[r²SCAN] Na4LiSbO5 [Cm] (remark: doubtful): hole effective mass (harmonic mean over directions) = 6.466 m₀
[PBEsol] ordered Mg0.5Zn0.5Te [Pm]: hole effective mass (harmonic mean over directions) = 0.333 m₀
[LDA] K1 Na1 Pd1 S2 [Cmc21] (remark: doubtful): hole effective mass (harmonic mean over directions) = 2.306 m₀
[EV93] ordered Ba0.5Sr0.5CuO4 [P1]: hole effective mass (harmonic mean over directions) = 3.089 m₀
[PBEsol] Cs4Co2Se3SF2 [Cm] (remark: doubtful): hole effective mass (harmonic mean over directions) = 2.226 m₀
[r2SCAN+D3(BJ)] kermesite (antimony oxysulfide), two-dimensional (2D) nanosheet, 1L: hole effective mass (harmonic mean over directions) = 2.308 m₀
[r²SCAN] As1 Ca2 H2 P1 Zn2 [Cm]: hole effective mass (harmonic mean over directions) = 0.400 m₀, alloy formation enthalpy from the P63mc parent compounds CaZnPH and CaZnAsH = 1.867 meV/atom
[HLE16] Cu1 Rb1 S2 Zn1 [Cmme] (remark: doubtful): hole effective mass (harmonic mean over directions) = 1.667 m₀
[r2SCAN+D3(BJ)] HfP2O6F2 [P-3m1] (remark: doubtful): hole effective mass (harmonic mean over directions) = 2.144 m₀
[rVV10] O6 Sb2 U1 [C2/m], two-dimensional (2D) nanosheet, 1L (remark: doubtful): hole effective mass (harmonic mean over directions) = 2.445 m₀
[r2SCAN-L] ordered Cs0.5Rb0.5K2OCl [P4/m] (remark: doubtful): hole effective mass (harmonic mean over directions) = 1.002 m₀
[rev-vdW-DF2] W2SeTe3 [P21/m]: hole effective mass (harmonic mean over directions) = 1.645 m₀
[TPSS] I2 K1 Tl1 [C2/m]: hole effective mass (harmonic mean over directions) = 1.315 m₀
[r²SCAN] ordered GaAs0.8Sb0.2 [I-4m2]: hole effective mass (harmonic mean over directions) = 0.097 m₀
[LDA] ordered BTe0.25Se0.75S [P1]: hole effective mass (harmonic mean over directions) = 0.519 m₀
[r2SCAN+D3(BJ)] W2S3Te [C2/m]: hole effective mass (harmonic mean over directions) = 0.791 m₀
[MGGAC] O7 Sr1 Ti3 [P21/m]: hole effective mass (harmonic mean over directions) = 2.387 m₀
[GAM] Hf1 S4 Se2 Sn1 Ti1 [Cm]: hole effective mass (harmonic mean over directions) = 0.486 m₀
[HSE06] ordered AlP0.25As0.25Sb0.5 [Amm2]: hole effective mass (harmonic mean over directions) = 0.238 m₀
[WC] ordered ZnTe0.2S0.4Se0.4 [P1]: hole effective mass (harmonic mean over directions) = 0.281 m₀
[r²SCAN] Cl2 K1 Tl1 [Fm-3m]: hole effective mass (harmonic mean over directions) = 1.478 m₀
[MS0] HfMo2O8 [P-3m1], sheet, 2 layers: hole effective mass (harmonic mean over directions) = 5.014 m₀
[OFR2] strontium pyrotantalate [C2/m] (remark: doubtful): hole effective mass (harmonic mean over directions) = 1.729 m₀
[r²SCAN] Fe1 I1 O6 Rb1 [P312] (remark: doubtful): hole effective mass (harmonic mean over directions) = 3.538 m₀
[SCAN] strontium thiogallate [I422]: hole effective mass (harmonic mean over directions) = 0.862 m₀
[PBEsol] In1 S2 Si1 Te1, two-dimensional (2D) nanosheet: hole effective mass (harmonic mean over directions) = 0.602 m₀
[PBEsol] ordered BeHg0.5Zn0.5Te2 [P3m1]: hole effective mass (harmonic mean over directions) = 0.244 m₀, polycrystalline shear modulus in the Voigt-Reuss-Hill approximation = 24.38 GPa, E_VRH = 63.07 GPa, second-order elastic constant C11 = 80.83 GPa, second-order elastic constant C12 = 32.77 GPa
[GLLB-SC] Ba4Se3Te [I4/mmm]: hole effective mass (harmonic mean over directions) = 0.536 m₀
[r²SCAN] ordered K0.5Rb1.5CuAuCl2Br4 [P-4m2]: hole effective mass (harmonic mean over directions) = 0.249 m₀
[r2SCAN+D3(BJ)-ATM] ordered In0.2Ga0.8P0.2As0.8 [R3m]: hole effective mass (harmonic mean over directions) = 0.145 m₀
[r²SCAN] As6 B1 Ga4 In1 [Pm] (remark: doubtful: the gap is so narrow that the bands may be inverted): hole effective mass (harmonic mean over directions) = 0.093 m₀
[PBEsol] indium monosulfide, two-dimensional (2D) nanosheet (remark: doubtful): hole effective mass (harmonic mean over directions) = 3.886 m₀